Computed values

AgInSeS (space group R3m) (superlattice with a 1 + 1 repeat) was studied in PBEsol, where its V/N equals 20.4 Å³ per atom.